DFT results

## Na2PdH2 (space group I4/mmm), (001) surface
r2SCAN+rVV10 results
specific surface energy: 0.3 J/m2

## A15 Nb₃Si
r²SCAN results
resistivity × mean free path (ρλ): 9.5 10⁻¹⁶ Ω m²
ρλ figure of merit along the optimum axis: 9.5 10⁻¹⁶ Ω m²
product of bulk resistivity and mean free path along the least favourable axis: 9.5 10⁻¹⁶ Ω m²
spin polarization P of the electric current (P < 0 for minority spin): 0.00 %

## CaNa₂Nb₂O₈Ta₂ (space group Amm2, orthorhombic)
HSE results
computed E_gap: 2.1 eV

## BaLa₂In₂O₇ (barium lanthanum indium oxide) (space group P4₂/mnm, tetragonal)
HSE results
E_form: -2.6 eV atom⁻¹

## C₄₀Si₃₉Ti (space group Cm, monoclinic)
HSE results
E_form: -0.3 eV atom⁻¹

## Mg5ZnSn6Sb12 (space group P1), (31-2) surface
r²SCAN results
specific surface energy: 0.5 J/m2

## SnO (space group P212121)
r²SCAN results
incompressibility: 25 GPa
lab value: SnO (P4/nmm): bulk modulus 35 GPa

## As₃Cs₂NaO₉(11-20) slab (space group R3, rhombohedral)
r²SCAN results
specific surface energy: 0.2 J/m2